First-principles data

non-crystalline Al₂O₃ with 7.2 surface OH groups per square nanometer, reaction C3H7Cl2OSi* + H* → C3H8Cl2OSi at a full inhibitor layer of trichloro(propyl)silane (bound by Si(nPr)Cl3 + H* → SiC3H7Cl2* + HCl; 2.7 per nm²), A = 1.11 nm² per cell
functional: transition-state theory on optB88-vdW//r2SCAN+rVV10
remark: r2SCAN+rVV10 missed its lab check on layers' densities and losses; one patch of a glass that a learned potential made; the slab has a lower form
Arrhenius activation energy of the forward reaction (250 °C): 0.58 eV
log10 of the rate constant of the forward reaction in s⁻¹ (250 °C): 6.9
log10 of the reverse rate constant in s⁻¹ (250 °C): 12.7
Arrhenius activation energy of desorption of the gaseous product (250 °C): 1.12 eV
log10 of the rate constant of desorption of the gaseous product in s⁻¹ (250 °C): 7.7